* Ce-doped polar orthorhombic Hf0.25Zr0.75O2 (Pca2₁) with Ce on 6.25% of cation sites, stress-free, one quasi-random Zr23Hf7Ce2O64 cell, uniform polarization reversal with the polar and spacer layers swapping roles: r²SCAN+rVV10 mean travel of the anions relative to the cations 0.560 Å, effective charge of an anion over its travel -1.96 e
* aqueous cleavage of the Hf-O bond of Hf(OH)3-OZr(OH)3 (a cluster model of doped or mixed HfO2) by HCl, 3 further explicit waters, etchant at 1 mol/L, its parts already together, a path on which the metal first binds the new group: r²SCAN-D4/SMD//B3LYP-D4 (remark: this method missed its lab check; the metal has fewer neighbors than in many solids, so may react far more easily than its film; the metal may hold too few waters; ωB97M-V's barriers on metals are below measured ones; forms with a further bridge, which can be much lower, were left out) Gibbs energy barrier at 25 °C (largest rise from the reactants or any minimum reached first) 70.2 kJ/mol, log10 of the Eyring rate per bond in s⁻¹ (25 °C, 1 mol/L of preassociated etchant) 0.5
* gaseous Nb(NtBu)H2⁻, triplet, anion of: (tert-butylimido)dihydridoniobium: r²SCAN-D4//ωB97X-D3(BJ) (remark: the singlet is spin-contaminated, so the true gap is probably about twice this) electronic energy of the singlet relative to the triplet 0.12 eV
* β-ZrF4(100) slab, reaction Zr* + 4 F* + Ga(NMe2)3(g) → Zr vacancy + ZrF3(NMe2)(g) + GaF(NMe2)2(g) at a top Zr atom (originally bonded to 6 F), 1.54 nm² cell: RPBE//r²SCAN+rVV10 (remark: r2SCAN+rVV10 missed its lab check on which materials etch) overall reaction energy per atom removed 0.94 eV